Computed values

| crystal | space group | system | theory | remark | axial ⁹¹Zr hyperfine coupling b (A∥ = a + 2b) [MHz] |
|---|---|---|---|---|---|
| monoclinic ZrO2 | P21/c | Al on Zr's site next to interstitial H, charge -1, spin 1/2, about C1 symmetry, nucleus: Zr with 7 O at 2.08 to 2.25 Å, 3.31 Å from the atom with the most spin | HSE06 | hardly checked against measurements for such a metal; this charge is never the stable one; the orbital term is left out, and may be large; the isotropic part lacks core polarization | -4.80 |